Simulation summary

With DFT-r2SCAN, we obtain for the (111) surface of NbMo7 (P4/mmm) a surface energy σ of 3.31 J m⁻².
With DFT-r2SCAN, we obtain for a (101̄0)-oriented surface of Ga₃V₅O (P6₃/mcm) a surface energy σ of 1.92 J m⁻².
With DFT-r2SCAN, we obtain for the (310) surface of NbO2 (Pna21) a surface energy σ of 1.33 J m⁻².
Calculations on the (011) surface of RbAgZrTeSe2 (Cmcm) with r2SCAN+rVV10 yield a surface energy σ of 0.44 J m⁻².
With r2SCAN+rVV10, we obtain for a (0001)-oriented surface of Cd₂PmF₇ (P1̄) a surface energy σ of 0.73 J m⁻².
Calculations on a (112̄6)-oriented surface of CuPt-ordered GaAs₀.₅P₀.₅ with DFT-r2SCAN yield a surface energy σ of 0.97 J m⁻².
With DFT-r2SCAN, we obtain for a (001)-oriented surface of Ru₄BaCsAs₄ (P4/mmm) a surface energy σ of 0.33 J m⁻².
Calculations on a (611)-oriented surface of Ac₃Se₄ (I4̄3d) with DFT-r2SCAN yield a surface energy σ of 0.67 J m⁻².